First-principles data

## ordered Mg$_{0.75}$Zn$_{0.25}$S$_{0.5}$Te$_{0.5}$ (R3m)
DFT-PBEsol results
mean electron effective mass: 0.20 electron masses